Simulation summary

LiFeO2 (lithium iron dioxide) in Imma by r²SCAN+U => formation energy per atom -1.9 eV atom⁻¹; vs expt.: LiFeO2 (cubic, Fm-3m): formation enthalpy = -1.993 eV/atom (298 K)
Ag7O8 in Fm-3m by r2SCAN => ρ 6.10 g/cm^3, E_coh 2.95 eV atom⁻¹, N(EF) 0.498 per eV per atom